Simulation summary

We ran r2SCAN on Sr3Ni4Sn4 [I-43m] and found that its normalized volume derivative of the magnetic moment, (V/M)(dM/dV) is 0.44 and its bulk modulus B is 70.2 GPa.
When TaCoAu [I4mm] is calculated with r2SCAN, the normalized volume derivative of the magnetic moment, (V/M)(dM/dV) is 1.74 and the bulk modulus B is 212 GPa.